Simulation summary

compound; case; method; remark; mean reaction energy (from zero up to this coverage) [eV]
initially unpassivated iridium (100) surface with oxygen adsorbed to an areal density of 0.9 atoms/nm²; reaction 1/2 O2(g) → O(surface), 1.18 nm² cell; r2SCAN+rVV10; this method missed its lab check; -2.13
initially clean VN(100) with 1.5 nm⁻² of N replaced, each by 3 Cl; reaction N(surface) + 3/2 Cl2(g) → 3 Cl(surface) + 1/2 N2(g), 0.67 nm² cell; rev-vdW-DF2//r2SCAN+rVV10; "not checked against measurements; its electronic state is in doubt"; -4.05
initially bare Ag(111), after adsorbing 6.9 F per nm²; reaction F(g) → F(surface), 0.86 nm² cell; r2SCAN+rVV10; this method missed its lab check; -3.61
a-TiO2(001) (a = anatase), initially bare, with 3.1 O per nm² each replaced by 2 F; reaction O(surface) + F2(g) → 2 F(surface) + 1/2 O2(g), 1.28 nm² cell; HSE06//r2SCAN+rVV10; "not checked against measurements; the starting surface has a lower form"; -5.58